DFT results

Crystal, System, Functional, Remark, Result
the reaction Mo(cyclo[C(CH2)CHCHCHCHCH])(PhMe)* → Mo(PhMe)* + cyclo[C(CH2)CHCHCHCHCH]* on Mo(110), -, harmonic transition-state theory on rev-vdW-DF2, "this method missed its lab check on barriers; an adsorbate's ring lies on the surface, and has nearly left its metal", "log10 of the forward rate coefficient in s⁻¹ at 200 °C 7.1; log10 of the forward rate coefficient in s⁻¹ at 300 °C 8.2; log10 of the forward rate coefficient in s⁻¹ at 400 °C 9.0; log10(k_rev/s⁻¹) at 300 °C, per site at unit coverages 3.3"
F-covered Ge(111), "reaction H(g) + F* → HF(g) (abstraction by a radical) at a surface Ge atom, 1.25 nm² cell", transition-state theory on r2SCAN+rVV10, this method missed its lab check on barriers, log10 of the reaction rate per free site in s⁻¹ from the gas at 1 Torr and 300 °C 3.6; log10 of the reaction rate per free site in s⁻¹ from the gas at 1 Torr and 400 °C 4.0; log10 of the reaction rate per free site in s⁻¹ from the gas at 1 Torr and 500 °C 4.3
"zinc blende ZnO doped with La on 12.5% of cation sites, charge-compensated by cation vacancies on 6.25% of cation sites", "stress-free, one quasi-random Zn39La6O48 cell", r2SCAN, not checked against measurements, unit-cell parameter a 4.616 Å
hexagonal GaN, "Mn-for-Ga substitution neighboring a B-for-Ga substitution, charge 0, spin 2, about C1 symmetry, nucleus: Mn with 4 N at 1.98 to 2.00 Å, part of the defect and with the most spin", HSE06, "transition-metal guests' couplings missed their lab check; the orbital term is left out, and may be large", isotropic hyperfine constant a of ⁵⁵Mn -95.2 MHz; ⁵⁵Mn anisotropic hyperfine coupling b (A∥ = a + 2b) 17.1 MHz